DFT results

Compound & Theory & Remark & Result \\
\hline
non-crystalline Nb$_{24.3}$Zr$_{5}$O$_{70.7}$ & r2SCAN with HSE06's shift & a learned potential made the glass & computed Tauc gap 4.29 eV \\
non-crystalline La$_{27.7}$Si$_{6.5}$Hf$_{3.8}$O$_{62}$ & r2SCAN & a learned potential made the glass & static dielectric constant 21.2 \\
non-crystalline Si$_{15.5}$Mg$_{14.3}$Al$_{8}$Y$_{2}$O$_{60.2}$ & HSE06 & a learned potential made the glass & computed gap with tail states 5.40 eV \\
non-crystalline Si$_{31.1}$B$_{5.1}$O$_{51.7}$N$_{12.1}$ & r2SCAN+rVV10 & a learned potential made the glass & density 2.274 g/cm³; Young's modulus 82.1 GPa; mean coordination of the cations 3.81; mean bond length 1.621 Å; formation energy -2.47 eV/atom \\